DFT results

At the AM05 level, cubic ordered Al$_{0.75}$In$_{0.25}$P [No. 215] (P-42m ordered phase) shows a total energy with respect to the P-43m-ordered phase of 0.000 meV per atom.

At the PBE level, Sn3SiC4 [P-43m] (P-42m order) shows a total energy with respect to the P-43m-ordered phase of 0.000 meV per atom.

According to GFN1-xTB (tight binding), cubic GaB$_3$P$_4$ [No. 215] (P-42m ordered phase) has a total energy with respect to the P-43m-ordered phase of 0.000 meV per atom.